Computed values

| compound | symmetry | method | result | observed |
|---|---|---|---|---|
| Ba2Sr5V2O11 | I4/mmm | r2SCAN+U | theoretical density 5.32 g/cm^3; energy relative to competing phases 45 meV/atom | - |
| RbBe2(BO3)F2 | R-3c | r2SCAN meta-GGA | theoretical density 2.96 g/cm^3; energy relative to competing phases -31 meV/atom; cohesive energy (E_coh) 5.80 eV atom⁻¹ | - |
| sodium manganese trichloride (NaMnCl3) | P6322 | r2SCAN+U | theoretical density 2.80 g/cm^3; energy relative to competing phases 72 meV/atom | NaMnCl3 (ilmenite type, R-3): density 2.62 g/cm³ (293 K, immersion in toluene) |
| PbLuO2F | Pnma | r2SCAN+rVV10 | theoretical density 9.06 g/cm^3; energy relative to competing phases 40 meV/atom; cohesive energy (E_coh) 5.84 eV atom⁻¹ | - |